DFT results

With PBE with spin-orbit coupling in second variation, we obtain for K2TcCl6 [P-3m1] a MAE per unit volume K (PBE) of 0.02 MJ/m³, a GGA-PBE anisotropy energy E_MAE per magnetic atom of 0.035 meV and an orbital part of the moment on the most strongly magnetic atom with the Perdew-Burke-Ernzerhof functional of -0.035 Bohr magnetons. Calculations on Mn3FeSb4 [Cmce] with PBE with spin-orbit coupling in second variation yield a MAE per unit volume K (PBE) of 0.02 MJ/m³, a GGA-PBE anisotropy energy E_MAE per magnetic atom of 0.004 meV and an orbital part of the moment on the most strongly magnetic atom with the Perdew-Burke-Ernzerhof functional of 0.047 Bohr magnetons.